Simulation summary

crystal; symmetry; system; theory; remark; result
Cd₄S₂SeTe; I4̄2m; V_S defect; r2SCAN+rVV10 with HSE06 band edges; further charges may be stable; "transition level above valence band (+2/0) 1.00 eV; transition level below conduction band (+2/0) 0.59 eV"
HfO2; Pca21; Hf vacancy; r2SCAN with HSE06 band edges; -; "transition level above valence band (+1/0) 1.22 eV; transition level below conduction band (+1/0) 4.87 eV; transition level above valence band (0/-1) 1.33 eV; transition level below conduction band (0/-1) 4.75 eV; transition level above valence band (-3/-4) 1.98 eV; transition level below conduction band (-3/-4) 4.10 eV"
clinopyroxene CaGe₂O₆Zn; -; N_O defect, 8f site at (0.14, 0.03, 0.02); DD-RSH-CAM; -; "transition level above valence band (+3/+2) 1.09 eV; transition level below conduction band (+3/+2) 5.26 eV; transition level above valence band (0/-1) 3.17 eV; transition level below conduction band (0/-1) 3.18 eV"
Zn2BeO3; Imm2; Be vacancy; r2SCAN with HSE06 band edges; further charges may be stable; "transition level above valence band (-1/-2) 1.84 eV; transition level below conduction band (-1/-2) 1.73 eV"